Computed values

Q: What does DFT-PBEsol give for CsIrSe$_2$ (R3m) (remark: doubtful)?
A: The static dielectric constant ε$_0$ is 13.

Task: estimate the rVV10 result for Mg$_3$BN$_3$ (P6$_3$/mmc) ((0001)-plane biaxial strain: -0.75%).
Answer: wavenumber of the lowest-lying optical phonon at the Brillouin zone centre (negative if imaginary) 52.28 cm-1